{"compound": "InGaZnO₄ (amorphous, low density, 4.75 g/cm³)", "system": "In atom (bonded to 5 O; to 6 O without the defect; 2.53 Å from the defect) at an O vacancy (charge 0; the missing O was bonded to 3 In and 1 Ga; nearest metals In at 1.6 Å, In at 2.2 Å, In at 2.5 Å, Ga at 2.6 Å and Zn at 3.4 Å)", "method": "LAK on r2SCAN geometries", "remark": "such values missed their lab check, which had only other elements; a learned potential made the glass", "C_Q(¹¹⁵In) [MHz]": 160}